Calculated properties

SrPdIn<sub>5</sub> (space group P4/mmm, No. 123) was studied in DFT (r2SCAN), where its main component V<sub>zz</sub> of the EFG tensor at Sr equals 0.97 ×10²¹ V/m², its EFG asymmetry parameter η at the Sr site equals 0.00, its size of the Sr NMR quadrupolar coupling C<sub>Q</sub> equals 7.13 MHz, its highest ν<sub>NQR</sub>(Sr) equals 1.19 MHz, its main component V<sub>zz</sub> of the EFG tensor at Pd equals -0.72 ×10²¹ V/m² and its EFG asymmetry parameter η at the Pd site equals 0.00.

Within r2SCAN+rVV10, C<sub>12</sub>H<sub>11</sub>Cl<sub>2</sub>N<sub>3</sub>Zn (space group P-1, No. 2) is found to have a n(Zn 3d) per atom summed over filled states of 10, an occupied Zn 3d band centre relative to the VBM of -6.16 eV, a n(C 2p) per atom summed over filled states of 2.7, an occupied C 2p band centre relative to the VBM of -5.55 eV, a n(N 2p) per atom summed over filled states of 3.7 and an occupied N 2p band centre relative to the VBM of -5.63 eV.

YAgPuS<sub>4</sub> (space group Imma, No. 74) was studied in r2SCAN+rVV10, where its electron density-of-states effective mass equals 11 m_0, its effective density of states at the conduction band edge at 300 K equals 9.2e+20 cm^-3, its ΔE to next CB (same spin) equals 0.00 eV, its hole effective mass equals 1.8 m_0, its hole density-of-states effective mass equals 2.3 m_0 and its N<sub>v</sub> at 300 K equals 8.8e+19 cm^-3.

AgMg5O6 (space group C2/m) was studied in DFT (r2SCAN), where its 11 component of the elastic stiffness tensor in Voigt notation equals 270 GPa, its 12 component of the elastic stiffness tensor in Voigt notation equals 92.0 GPa, its 13 component of the elastic stiffness tensor in Voigt notation equals 84.4 GPa, its 22 component of the elastic stiffness tensor in Voigt notation equals 340 GPa, its 23 component of the elastic stiffness tensor in Voigt notation equals 80.0 GPa and its 33 component of the elastic stiffness tensor in Voigt notation equals 312 GPa.

Sr<sub>2</sub>CuGe<sub>2</sub>O<sub>7</sub> (space group P-42<sub>1</sub>m, No. 113) was studied in DFT (r2SCAN), where its mean Cu spin magnetic moment including the spin polarization it induces equals 1 μ_B.

Within DFT (r2SCAN), RbPtIrO<sub>6</sub> (space group P312, No. 149) is found to have an effective mass of electrons of 1.30 m_0.

Within r2SCAN shifted to the HSE06 gap, K<sub>4</sub>Nb<sub>2</sub>Si<sub>8</sub>O<sub>23</sub> (space group P-1, No. 2) is found to have a lowest photon energy with direct absorption coefficient α<sub>dir</sub> ≥ 1 μm⁻¹ of 5.83 eV, a calculated energy difference ΔE (absorption onset minus band gap) of 0.10 eV, a lowest photon energy with direct absorption coefficient α<sub>dir</sub> ≥ 10 μm⁻¹ of 6.11 eV, an α<sub>dir</sub>(589 nm) of 0.00 per μm and an ideal solar cell efficiency for a 0.5 μm thick absorber with direct absorption only of 0.0 %.

Mn<sub>2</sub>GeS<sub>4</sub> (space group Fd-3m, No. 227) was studied in DFT (r2SCAN), where its average QTAIM atomic volume of Mn equals 11.0 Å³, its average QTAIM atomic volume of Ge equals 14.1 Å³ and its average QTAIM atomic volume of S equals 24.9 Å³.